compound; space group; system; functional; remark; result; experimental value
NiCuIn; P3m1; -; PW91; -; E_f 0.29 eV per atom; -
HfSeTe; -; free-standing 2D crystal, bilayer, 0° twist, Te atop Hf; vdW-DF2; doubtful; conduction band minimum below the vacuum level 5.04 eV; -
VSe2; P-3m1; -; PBE+D3(BJ); not the ground state; "unit-cell edge length a 3.300 Å; c lattice constant 5.979 Å; crystallographic density D_x 6.150 g/cm³; average nearest-neighbor distance ⟨d_NN⟩ 2.473 Å; mean bond length at the V site for 6-fold coordination 2.473 Å"; a = 3.355, c = 6.134 Å (CdI2 type)
NaAgCl2; P4/mmm; 1:1 superlattice; PET-MAD-S 1.6+D3(BJ) (machine-learned potential); -; "Hill shear modulus 13.49 GPa; E_Hill 36.51 GPa; Poisson's ratio ν_H in the Hill approximation 0.353; longitudinal sound velocity v_l (polycrystalline) 3.886 km s⁻¹; isotropic aggregate V_S 1.852 km s⁻¹; Θ_D (elastic) 223.8 K"; -
PtSeTe; -; free-standing 2D crystal, bilayer, 0° twist, Te atop Se; HSEsol; -; computed minimum direct energy gap 0.912 eV; -
manganese disulphide; -; free-standing 2D crystal, 2L, θ = 180°, S atop Mn; LDA; -; computed VBM–CBM gap 0.00 eV; -
InAlGaN3; Pmm2; 1:1 superlattice; PBEsol+D3(BJ); -; reciprocal of the direction-averaged inverse hole effective mass 0.473 m0; -
Co4NiPtCu2; P2/m; 1:1 superlattice; EAM (force field); -; bulk modulus B 170 GPa; -
Fe2CoAg; Pmmm; -; r²SCAN; -; total magnetic moment per atom 1.91 μB per atom; -
BaSrO4; P4/mmm; 1:1 superlattice; SevenNet-0 (machine-learned potential); -; volume 16.0 Å^3/atom; -
platinum(IV) selenide; -; free-standing 2D crystal, two monolayers stacked with a 180° twist, selenium above deeper-lying selenium; PW91; doubtful; conduction band minimum below the vacuum level 4.54 eV; -
Mg2SnGeO6; Pm; 2:2 superlattice; PBEsol; -; volume 11.3 Å^3/atom; -
InGaTe2; -; free-standing 2D crystal, 2L, θ = 180°, Te atop In; LDA; -; binding energy per unit area between the two layers 0.163 J m⁻²; -
PtS2; -; sheet, two layers, parallel, S over a deeper S; PBE+D3(BJ); -; binding energy per unit area between the two layers 0.516 J m⁻²; -
GeScSbSe4; -; free-standing 2D crystal; LDA; doubtful; IP 5.23 eV; -
InGaSbAs; R3m; -; PBEsol; -; E_f -0.16 eV per atom; -